| crystal | space group | system | theory | remark | result |
|---|---|---|---|---|---|
| Ni8Zn | I4/mmm | -1% uniaxial strain along [110] | hybrid DFT (HSE06) | - | density of states within about 0.2 eV of the Fermi level 0.234 states/eV per atom; spin polarisation near the Fermi level -8.67 %; largest spin moment on one atom 0.802 μB |
| LaSH | P-6m2, no. 187 | under an applied pressure of 12 GPa | TASK | - | electron effective mass 0.39 m_e |
| TaSiC2 | Pmm2, no. 25 | - | MS2 | - | density of states within about 0.2 eV of the Fermi level 0.310 states/eV per atom; mean Fermi velocity 4.032 10⁵ m/s |
| SbSe2 | C2/m, no. 12 | ε_biax = -1% in the (001) plane | HSE06+D3 | - | computed smallest direct gap 1.443 eV; energy relative to the unstrained cell 1.533 meV/atom; mean in-plane stress, positive in tension -0.869 GPa |
| Mg5Y3 | I4/mmm, no. 139 | using the Mg5Sc3 cell parameters | DFT (r2SCAN) | - | density of states within about 0.2 eV of the Fermi level 0.659 states/eV per atom |
| Fe2Co5 | Immm | - | PBEsol+DMFT | - | largest lasting moment of a d shell in the paramagnet 1.503 μB; largest instantaneous moment of a d shell 2.264 μB; mass enhancement of the quasiparticles 2.415 |
| Si3H10Cl2N2O4 | P-1, no. 2 | - | DFT-LDA | doubtful: it includes the strain energy of another functional's geometry | formation energy -0.38 eV/atom |
| PbZnTe2 | R3m, no. 160 | ε_biax = -2% in the (0001) plane | HSE06+D3 | - | lowest optical phonon at the zone centre (negative if imaginary) 21.78 cm⁻¹ |
| CoCu11 | C2/m | +4.5% biaxial strain in the (010) plane | r²SCAN+rVV10 | - | magnetic moment 0.16 μB/atom |
| FeMn4Ni4 | I4/mmm, no. 139 | - | PET-OMat-S (machine-learned potential) | not the ground state | volume 10.7 Å³/atom |
| Sn6CuTeSe | P-6 | - | hybrid DFT (HSE06) | - | volume 26.1 Å³/atom |
| NiPd3 | Cmmm, no. 65 | - | EAM (force field) | - | shear modulus (Hill average) 52.86 GPa; Young's modulus (Hill average) 144.7 GPa; Poisson's ratio (Hill average) 0.369; longitudinal speed of sound in a polycrystal 4.768 km/s; transverse speed of sound in a polycrystal 2.174 km/s; elastic Debye temperature 302.5 K |
| K2NiF4-type Ca2GeO4 | I4/mmm | +1.5% uniaxial strain along [110], other dimensions held | hybrid DFT (HSE06) | - | computed band gap 4.94 eV |
| Hf2VS2Se4 | Cm | +2% biaxial strain in the (001) plane, other dimensions held | HSE06+D3(BJ) | - | magnetic moment 0.11 μB/atom |
| Y4BSeS2 | Imma, no. 74 | Imma site ordering, fraction of unlike pairs = 46% | hybrid DFT (HSE06) | doubtful: it includes the strain energy of another functional's geometry | energy relative to the Cmmm order 45.70 meV/atom |
| BaLaBS4 | C2/m, no. 12 | - | LAK | - | computed smallest direct gap 2.643 eV |
| K2InAsI6 | R3, no. 146 | - | DFT (r2SCAN) | - | formation energy -0.99 eV/atom |
| BaRuPtO6 | P-31m | - | PBEsol+DMFT | - | largest lasting moment of a d shell in the paramagnet 0.568 μB; largest instantaneous moment of a d shell 1.753 μB; mass enhancement of the quasiparticles 1.142 |
| BaSr2CaMg4Co4Sn8 | I4/mmm, no. 139 | using the BaSr2CaMg4Co4Ga8 cell parameters | hybrid DFT (HSE06) | - | density of states within about 0.4 eV of the Fermi level 0.326 states/eV per atom |
| ScNbO4 | Cmmm, no. 65 | +1.6% [100] uniaxial strain | DFT (r2SCAN) | - | volume 12.2 Å³/atom |
| Ni3IrPt4 | I4/mmm, no. 139 | - | SevenNet-l3i5 (machine-learned potential) | - | bulk modulus 252 GPa |
| PdPt5 | C2/m, no. 12 | under an applied pressure of 7.5 GPa | DFT (PBEsol) | - | computed band gap 0.00 eV |
| Cr4CoNiB4 | Pmmm, no. 47 | ε_biax = +2% in the (100) plane | DFT (r2SCAN) | - | volume 8.8 Å³/atom |
| TlSe-type In0.5Ga0.5Se | - | P4/ncc before relaxation | hybrid DFT (HSE06) | doubtful: it includes the strain energy of another functional's geometry | energy relative to the I4/mcm structure -34.01 meV/atom |